Computed values

We ran PBEsol at r²SCAN's lattice on Sn on Si's site next to interstitial H in alpha-quartz SiO2 (P3221) (charge +1, C1 symmetry) and found that its H-O bond distance at the defect site is 1.014 Å and its H···A distance (A = nearest acceptor faced by the defect H, here O) is 1.884 Å.
When Sb on Si's site in α-Si3N4 (P31c) (on the 6c site with 4 N neighbours at a mean 1.74 Å, in the growth that favours it most, with chemical potentials relative to the elements of 0 eV for Sb and -1.6 eV for Si) is calculated with r²SCAN with HSE06 band edges (remark: not checked against measurements), the defect formation energy at the valence band maximum (q = +1) is 1.90 eV, the defect formation energy at the valence band maximum (q = 0) is 5.43 eV, the defect formation energy at the valence band maximum (q = -1) is 8.19 eV, the defect formation energy at the valence band maximum (q = -2) is 13.66 eV and the ΔHf (EF = E_VBM + Eg/2) is 4.97 eV.
When a surface Hf atom (bonded to 6 O, and to Cl of the adsorbate; 1.3 Å below the adsorbate-free surface's top heavy atom; one of 2 alike) beside reacted Cl2 (split into Cl (on O) and Cl (on Hf)) on pristine monoclinic HfO2(-111) (at a coverage of 0.76/nm²) is calculated with r²SCAN+rVV10 (remark: other products may be lower), the shortest Hf–O bond is 2.04 Å, the longest Hf–O bond length is 2.21 Å and the Hf(surface)-Cl(adsorbate) bond distance is 2.55 Å.
When the reaction Si3H8* + Cl* → SiH3SiH2SiH2* + HCl* on Mo/Si-terminated tetragonal MoSi2(110) is calculated with RPBE//rev-vdW-DF2 (remark: not checked against measurements; an adsorbate has partly split; a bond is so stretched that an adsorbate may be little more than its pieces), the surface reaction energy ΔE, each adsorbate in its own cell is 1.04 eV.
We ran transition-state theory on optB88-vdW//r²SCAN+rVV10 on the reaction Ru(C6H6)(chd) → Ru(C6H6)* + chd (Ru(C6H6)(chd) = (benzene)(1,3-cyclohexadiene)ruthenium) on silicon (100) surface, 2×1 dimer reconstruction, with one hydrogen atom on each dimer atom (1.18 nm² supercell, gas pressure 10 Pa) (remark: r2SCAN+rVV10 missed its lab check on sticking probabilities; a lower path may exist; from a constrained structure, not a true saddle; the adsorbed product is no minimum; the products lie above the transition state; with estimated vibrations) and found that its log10 of net reaction events per site per second at 150 °C, disregarding competing reactions is -10.6, its log10 of net reaction events per site per second at 250 °C, disregarding competing reactions is -8.7, its log10 of net reaction events per site per second at 350 °C, disregarding competing reactions is -7.4 and its log10 of net reaction events per site per second at 450 °C, disregarding competing reactions is -6.4.
When the reaction TiCpCl3(g) + 5/2 [AlCl3]2(g) + 15/2 H2(g) → Al3Ti(s) + AlCp(g) + AlCl3(g) + 15 HCl(g) is calculated with CCSD(T) with measured sublimation enthalpies and rev-vdW-DF2's formation energy of the solid, the ΔH_rxn(298 K) is 19.53 eV.
When a single gas-phase pair of neutral Ga and Xe atoms (lowest state found, φ defined by V(r) = (Z_1Z_2e²/4πε_0r)φ(r)) is calculated with scalar-relativistic r²SCAN (remark: not checked against measurements), the V(r)/[Z₁Z₂e²/(4πε₀r)] at a separation of 1.3 Å is 0.00309, the V(r)/[Z₁Z₂e²/(4πε₀r)] at a separation of 1.4 Å is 0.00232, the V(r)/[Z₁Z₂e²/(4πε₀r)] at a separation of 1.5 Å is 0.00174, the V(r)/[Z₁Z₂e²/(4πε₀r)] at a separation of 1.6 Å is 0.00131, the V(r)/[Z₁Z₂e²/(4πε₀r)] at a separation of 1.8 Å is 0.000740 and the V(r)/[Z₁Z₂e²/(4πε₀r)] at a separation of 2 Å is 0.000416.
When Zr on Co's site in CoSi (P213) is calculated with GGA-PBEsol (remark: not checked against measurements; may not be converged with the cell's size; it's magnetic in only some functionals), the E_f − E_f,min for Zr sites, Co-rich limit bounded by zero native defect formation energy is 3.99 eV, the E_f − E_f,min for Zr sites, Si-rich limit bounded by zero native defect formation energy is 0.00 eV and the formation energy above that of the most favorable Zr site, for chemical potentials at the middle of their allowed range is 1.95 eV.